Simulation summary

clean AlN(10-10), ordered monolayer of the phosphonic acid C4H11O3P (R-PO(OH)2 → RPO3H* + H*, R = butyl, H* on a surface anion), 2.59 × 10¹⁴ molecules/cm², 2 per cell
functional: rev-vdW-DF2
remark: protons moved, so the layer isn't quite the equation's product
number of gauche bonds in the tails: 0 per cell
mean number of bonds to the surface: 2 per molecule
mean bond length from the molecule's O to the surface's Al: 1.77 Å

polar orthorhombic (Pca21) HfO2 with Ba on 6.25% of the cation sites and Nb on 12.5% of the cation sites, cell and ions relaxed to zero stress, single Hf26Nb4Ba2O64 SQS cell, single-domain state, 1 along the long axis, 3 along P measured from the fluorite phase
functional: r²SCAN+rVV10
remark: not checked against measurements
piezoelectric constant d33: -1.3 pm/V
piezoelectric constant d31: -5.1 pm/V
piezoelectric constant d32: -3.8 pm/V
piezoelectric constant d15: -4.6 pm/V
piezoelectric constant d24: 6.2 pm/V
piezoelectric constant d33,f of a clamped film (along c): -4.07 pm/V

additional Cl atom in a-TaC, mean of the supercells, without zero-point correction
functional: RPBE on rescaled r²SCAN geometries
remark: not checked against measurements; the glass itself settled at a site, which makes this unsure; a cell of the glass isn't fully settled; a most stable site has a host atom moved to another place, and a lower one may have been missed; a site's energy may be too low, if the glass itself settled; a learned potential made the glass
solution energy at the most stable site (per atom, from Cl2 gas): -0.11 eV

the reaction CH3CH2I* → CH2CH2I* + H* on Rh(111) precovered with 6.0 Cl per nm², 1.01 nm² cell
functional: harmonic transition-state theory on RPBE//rev-vdW-DF2
remark: any barrier to entering the layer is left out
log10 of the reaction probability per collision from the gas (300 °C, if the layer doesn't block it): -19.1

interstitial O near the interface of SiO2 on Si0.5Ge0.5(001) strained to Si, 0.1 Å into the Si0.5Ge0.5 from interface 1, bonded to 2 Si at charge 0, bonded to 2 Si at charge -2, Fermi level at the VBM of Si0.5Ge0.5, against O2 molecules
functional: HISS
remark: one site in one model; its rebonding leaves an atom further out short of a bond; not checked against measurements
formation energy (charge -1): -0.67 eV
formation energy (charge -2): 0.10 eV

amorphous In-Zn-O with In:Zn = 1:5, O atom (bonded to 4 Zn at 1.94 to 2.03 Å), quenched sample no. 3, free of defects
functional: LAK on r²SCAN geometries
remark: such values missed their lab check; a learned potential made the glass
quadrupole coupling C_Q of ¹⁷O: -2.32 MHz

a-Sc2O3, one triplet O2 molecule
functional: transition-state theory on PBE0-D3(BJ) on r²SCAN+rVV10 geometries
remark: not checked against measurements; a learned potential made the glass; the search can miss sites where the gas takes an electron or reacts; for the intact gas, which may also react with the glass; may be too low, as a cell with no path isn't counted; uncertain by an order of magnitude or more; a real film may be far more permeable; in some cells what the saddle joins is unconfirmed, or the gas is partly an ion, which semilocal DFT favours, or some of the gas's spin passes to the glass, or a lower path may be missing, or the top is approximate, as no saddle converged, or one of the path's saddles is unconfirmed, so the barrier may be too low
log10 of the permeability in mol/(m s Pa) (dilute gas, 25 °C, median over 4 cells): -92.3
log10 of the permeability in mol/(m s Pa) (dilute gas, 200 °C, median over 4 cells): -64.2
log10 of the permeability in mol/(m s Pa) (dilute gas, 400 °C, median over 4 cells): -49.8

rutile tin(IV) oxide, bismuth dopant on a tin site (Bi(Sn)), charge 0, spin 1/2, about D2h symmetry, nucleus: O with 2 Sn at 2.04 Å and 1 Bi at 2.16 Å, 2.16 Å from the atom with the most spin, mean of 2 alike
functional: r²SCAN on HSE06 geometries
quadrupole coupling eQVzz/h of ¹⁷O: 6.38 MHz
net spin on the atom (in its Voronoi cell): 0.087 electrons

atomic H adsorbate on Si-terminated PtSi(011), indexed with b < a < c, with a preadsorbed Pt density of 17.7 per nm², A = 1.58 nm²
functional: rev-vdW-DF2
shortest bond from adsorbate H to surface Pt: 1.74 Å

Ge dangling bond back-bonded to two Ge and one O near the HfO2/Ge(001) interface, 0.4 Å into the Ge from interface 2, the lower (001) face of Ge against HfO2, total charge 0, reaction: among the atoms of Ge-H + HF, a step that breaks Ge-H, O-Hf, Hf-O, O-H and Hf-F and forms Ge-F, Hf-O and H-H
functional: r²SCAN+rVV10
remark: one path at one site in one model; an end point may not be fully relaxed; may include a change elsewhere in the stack; the path dips below its start; not checked against measurements
reaction energy (final less initial state): 1.14 eV

N-on-O substitution near the SiO2/polar Al0.25Ga0.75N interfaces, interface 2 between Al0.25Ga0.75N (N face, (000-1)) and amorphous SiO2, 2.5 Å into the SiO2, 2 Si nearest neighbours
functional: TASK
remark: one site in one model; the same calculation in HSE06 missed its lab check
effective correlation energy U (charge 0): 1.39 eV

a-Al2O3 with OH coverage of 7.2 nm⁻², surface Al atom (bonded to 5 O, and to O of the adsorbate; 1.9 Å below the adsorbate-free surface's top heavy atom) beside intact adsorbed Si(OEt)4, coverage 0.45 × 10¹⁴ cm⁻²
functional: r²SCAN on r²SCAN+rVV10 geometries
remark: one small patch, and a learned potential made the glass; the surface is metastable, as it has a lower form
Bader charge of Al (ground state): 2.52 e
Bader charge of Al (with the core hole, counting its charge): 2.96 e

surface Ti–N(CH3)2 bond scission, Ti(N(CH3)2)4* → Ti(N(CH3)2)3* + N(CH3)2*, on Si/Ti-terminated Ti5Si3(0001)
functional: r²SCAN+rVV10//rev-vdW-DF2
remark: this method puts whole depositions too far uphill; run without spin, with rev-vdW-DF2's change with spin added; the program warned about an electronic state
reaction energy (each species adsorbed separately): -1.26 eV

a-Hf2Si2O5N2, reaction Hf-O + HCl → Hf-Cl + H-O of one molecule with one Hf-O bond, at one 2.24 Å bond chosen for its low-energy transition state, attacked Hf coordinated by 3 O and 2 N, leaving O by 1 Si and 2 Hf at 110° and 112° to that bond
functional: rev-vdW-DF2 on r²SCAN+rVV10 geometries
remark: the same calculation in r2SCAN+rVV10 missed its lab check on reaction energies; a learned potential made the glass; other bonds change too; the search is unsure in glasses with a metal; the molecule falls apart with no barrier; the attacked bond doesn't fully break; includes a lasting rearrangement of the glass
reaction energy (from the free gas and the empty glass, negative if favourable): -0.46 eV

SiHCl3 on Si-terminated Mo3Si(110) with a preadsorbed N(CH3)2 density of 3.7 × 10¹⁴ cm⁻², A = 1.35 nm²
functional: optB88-vdW//rev-vdW-DF2
remark: the same calculation in rev-vdW-DF2 missed its lab check on clean surfaces; the search may have missed a lower arrangement of the layer
adsorption energy (negative if bound): -0.48 eV

interstitial chlorine in amorphous indium gallium zinc oxide (In:Ga:Zn = 1:2:1), average over sites
functional: r2SCAN
remark: a learned potential made the glass; not checked against measurements; a lower hop is often missed; one hop doesn't show how mobile it is
lowest single-hop barrier (charge -1, Cl moves to another place): 1.28 eV

β-Si3N4 (space group P63/m), vacancy of Si next to interstitial H, net spin 0 μB at charge -1 and 1 μB at charge -2, in a metastable form at charge -2
functional: HSE06
remark: a lower electronic state was found; one charge is never the lowest (negative U); such values missed their lab check
relaxation energy (charge -1, from the geometry of charge -2): 2.45 eV
relaxation energy (charge -2, from the geometry of charge -1): 3.05 eV

baddeleyite-type hafnium dioxide, scandium-aluminum pair (Sc(Hf)–Al(Hf)), charge -1, spin 1/2, about C1 symmetry, nucleus: Hf with 7 O at 2.07 to 2.22 Å, 3.14 Å from the atom with the most spin
functional: r²SCAN on HSE06 geometries
remark: this charge is never the stable one
net spin on the atom (in its Voronoi cell): -0.004 electrons

amorphous Ga-Zn-O with Ga:Zn = 1:2, Zn atom (bonded to 4 O; 3.52 Å from the defect) at an O vacancy holding one H (charge +1; as H on metal; the missing O was bonded to 1 Ga and 2 Zn; nearest metals Ga at 1.7 Å, Zn at 2.0 Å, Zn at 2.1 Å, Ga at 3.0 Å and Zn at 3.4 Å)
functional: LAK on r²SCAN geometries
remark: such values missed their lab check; a learned potential made the glass
quadrupole coupling C_Q of ⁶⁷Zn: 22.7 MHz

gaseous ZnCpEt, name: (cyclopentadienyl)(ethyl)zinc
functional: binary-encounter-Bethe (BEB) theory on G0W0 levels//ωB97X-D3(BJ)
remark: not checked against measurements
electron energy at the peak of the ionization cross section: 76 eV

amorphous In-Ga-Zn oxide (In:Ga:Zn = 1:3:6), O atom (bonded to 1 Ga and 3 Zn at 1.94 to 2.10 Å), defect-free, quenched sample 6
functional: r²SCAN with semicore states
remark: such values missed their lab check; a learned potential made the glass
quadrupole coupling C_Q of ¹⁷O: 5.76 MHz

(Mg, Ge)-codoped GaN in the rocksalt structure (16.7% and 16.7% of cation sites, respectively), zero stress, one Ga32Mg8Ge8N48 special quasirandom structure (SQS)
functional: r²SCAN+rVV10
remark: not checked against measurements
lattice constant a: 4.218 Å

amorphous Ga-Zn-O with Ga:Zn = 1:1, O atom (bonded to 2 Ga and 2 Zn; to 2 Ga and 1 Zn without the defect; 2.90 Å from the defect) at interstitial H (charge +1; as a hydroxyl; nearest metals Zn at 2.5 Å, Ga at 2.5 Å, Zn at 2.5 Å, Zn at 2.6 Å and Ga at 2.8 Å)
functional: LAK on r²SCAN geometries
remark: such values missed their lab check; a learned potential made the glass; includes a lasting rearrangement of the glass
quadrupole coupling C_Q of ¹⁷O: -2.48 MHz

aqueous conversion of [Fe(C6H19N4)(OH)(H2O)2]³⁺ (distorted octahedral, sextet, ligand bound by 3 amine N, protonated at amine N) to [Fe(C6H19N4)(OH)(H2O)2]³⁺ (octahedral, doublet, ligand bound by 3 amine N, protonated at amine N), ligand, in any protonation state: triethylenetetramine
functional: LC-ωPBE-D3(BJ)/SMD//B3LYP-D4 with no outer waters
remark: not checked against measurements
standard Gibbs energy change at 25 °C: 22.9 kJ/mol

isolated slab with 6 metal-atom layers built from bulk ferroelectric Pca21 ZrO2 in the (100) orientation, polar axis [001], HCl-covered surfaces (2 HCl/26 Å² each)
functional: r²SCAN+rVV10
remark: not checked against measurements; the bare film is only metastable; sensitive to the arrangement of H
change in ionisation energy from the bare film (from the bulk band edge, mean of both faces): 1.05 eV

Pd(001) top electrode / P4mm PbTiO3(001) / SrO-terminated SrRuO3(001) bottom electrode stack under short-circuit conditions, 17 cation planes thick, ending in TiO2, cubic perovskite SrRuO3 and fcc Pd strained to fit the film, abrupt single-domain model, at the bottom electrode
functional: PBEsol on r²SCAN+rVV10 geometries
remark: the same calculation in r2SCAN+rVV10 missed its lab check; sensitive to spin; a band edge is near the Fermi level in r2SCAN+rVV10, so carriers may spill into the film; carriers spilled into the film in r2SCAN+rVV10, so barriers and fields reflect a pinned band edge, not the interface; includes any change in the interface's bonding
change in the electron barrier on polarization switching (pointing away from the electrode minus toward it): 1.46 eV

clean Nb(110), ordered monolayer of the amine C4H11N (R-NH2 → RNH2*, R = butyl), 4.34 × 10¹⁴ molecules/cm², 1 per cell
functional: rev-vdW-DF2
remark: this kind of calculation missed its lab check
monolayer thickness (from the uncoated surface's top atom to the molecules', not counting H): 6.8 Å

bare C54-phase TiSi2(001), reacted SiH3Cl (split into SiH3 (on Si and Ti) and Cl (on Ti)), coverage 0.64 × 10¹⁴ cm⁻²
functional: r²SCAN on r²SCAN+rVV10 geometries
remark: the thin slab distorts; the surface is metastable, as it has a lower form; other products may be lower
work function with the adsorbate: 4.27 eV

initially clean W(110) after adsorption of 1.2 Br atoms per nm², cell area 0.85 nm²
functional: RPBE//r²SCAN+rVV10
remark: r2SCAN+rVV10 missed its lab check on level shifts
work function: 4.40 eV
change in work function from the unmodified surface: -0.25 eV

cubic InP (indium monophosphide) (space group No. 216), perfect 0° (screw) dislocation, Burgers vector 1/2⟨110⟩, line along ⟨110⟩, core structure: glide set, reconstructed with a double period, dipole array with cores 20 Å apart
functional: r2SCAN
remark: the same calculation in HSE06 missed its lab check
highest filled level above the bulk valence band (with a bulk gap of 1.03 eV): 0.13 eV
lowest empty level above the bulk valence band (with a bulk gap of 1.03 eV): 0.93 eV

pristine TiN(100), N atom (in C4H10N; bonded to 2 C, and to Ti of the surface) of the adsorbed product of the step SiH2(NEt2)2 → SiH2(NEt2)* + NEt2*, coverage 0.86 × 10¹⁴ cm⁻²
functional: r²SCAN ΔSCF on r²SCAN+rVV10 geometries
remark: its lab check passed, but had no case like this; the program warned about the relaxation's electronic state; the product may have lower forms; the hole is probably overscreened in this small cell
core-level N 1s binding energy (from the Fermi level, calibrated to one measured line): 397.85 eV
core-level N 1s binding-energy shift (relative to the substrate's own line): 0.63 eV
final-state (screening) part of the N 1s shift (relative to the substrate's own line): 0.95 eV

initially unpassivated silicon (111), 2×2 adatom model with rest atoms, after adsorbing 2.6 iodine atoms per nm², cell area 1.53 nm²
functional: HSE06//r²SCAN+rVV10
remark: a rebuilt layer, which a real surface needn't reach; r2SCAN+rVV10 missed its lab check on level shifts
shift of the vacuum level from the unmodified surface (against the potential deep in the slab): 0.24 eV